- intermetallic Lu$_2$Cu$_3$Ga$_5$ (103) (space group P$\bar{4}$m2): the study of adsorption in HSE06 (starting from r2SCAN's structures) (remark: on one of two sides that nearly tie) adsorption energy of S by HSE06 -2.10 eV
- intermetallic SrPd$_3$Bi$_2$ (20$\bar{1}$) (space group C2/m): the study of adsorption in HSE06 (starting from r2SCAN's structures) adsorption energy of S by HSE06 -1.28 eV
- CuPtAsS2 (space group Cmc21), (130) surface: the study of adsorption in HSE06 (starting from r2SCAN's structures) adsorption energy of S by HSE06 -0.08 eV
- intermetallic TiCu$_3$ (021) (space group Pmmn): the study of adsorption in HSE06 (starting from r2SCAN's structures) adsorption energy of S by HSE06 -2.569 eV
- intermetallic Ca$_4$Ag$_3$In (001) (space group Pmm2): the study of adsorption in HSE06 (starting from r2SCAN's structures) adsorption energy of S by HSE06 -2.448 eV
- AgAl$_3$As$_2$Se$_2$ (001) (space group P$\bar{4}$m2): the study of adsorption in HSE06 (starting from r2SCAN+rVV10's structures) adsorption energy of S by HSE06 1.08 eV
- Cu$_2$SnSeS$_2$ (010) (space group Cc): the study of adsorption in HSE06 (starting from r2SCAN's structures) (remark: at this coverage) adsorption energy of S by HSE06 0.98 eV